Simulation summary

- Ca2ZnSi2O7 [P-421m]: r2SCAN+rVV10 cohesive energy 6.01 eV atom⁻¹
- zinc-blende aluminum monophosphide [F-43m, #216], r²SCAN-relaxed geometry: DFT-HSE06 (remark: on the structure from r²SCAN) ε∞ 7.22 [experiment: electronic permittivity 7.54]